compound & space group & system & functional & remark & result \\
\hline
CaN2Cl2 & C2/m & +2.4% biaxial strain parallel to (001) & r2SCAN+rVV10 & - & volume 26.1 Å³ per atom \\
Y3ZnAl3Si2 & P-62m & - & r²SCAN & - & volume 19.5 Å³ per atom \\
VWS2Se2 & Cm & - & optB88-vdW & - & density of states within about 0.2 eV of the Fermi level 0.534 states/eV per atom \\
ZrRhPtPd & Pmmm & - & HSEsol+SOC & - & volume 15.2 Å³ per atom \\
Sr2IrRuFe2Pb4 & C222 & - & LDA+SOC & - & density of states within about 0.2 eV of the Fermi level 1.083 states/eV per atom; largest spin moment on one atom 2.251 μB; largest orbital moment on one atom, in size 0.104 μB \\
BaIr2Sn2 & I4/mmm & - & HSE06 & without LO-TO splitting & highest zone-center phonon 209 cm⁻¹ \\
ScIrGa & P-6m2 & - & PET-MAD-S 1.6 (machine-learned potential) & - & elastic constant C44 39.97 GPa; Poisson's ratio (Hill average) 0.339; longitudinal speed of sound in a polycrystal 4.484 km/s; transverse speed of sound in a polycrystal 2.214 km/s; elastic Debye temperature 289.7 K \\
Ti2W3CN4 & P3m1 & - & r²SCAN & - & density of states within about 0.2 eV of the Fermi level 0.398 states/eV per atom \\
In2Ga2BAs5 & I-4m2 & +4.5% axial strain in the [110] direction & PBEsol & - & energy relative to the unstrained cell 9.764 meV/atom; uniaxial stress, positive in tension 3.231 GPa \\
RbAsCl3F & P1 & -3% biaxial strain parallel to (001) & SevenNet-l3i5 (machine-learned potential) & doubtful: it relaxed to a cell whose proportions differ from the given one's by over 8% & energy relative to the unstrained cell 2.383 meV/atom; mean in-plane stress, positive in tension -0.448 GPa \\
RbAg2YCl6 & R-3 & - & PBEsol & - & volume 30.3 Å³ per atom \\
NbRh & P21/m & - & PBEsol & - & formation energy -0.42 eV per atom \\